{"compound": "MoPt2-type CrNi₂", "space_group": "#71", "method": "r²SCAN", "heat of formation [eV atom⁻¹]": 0.1}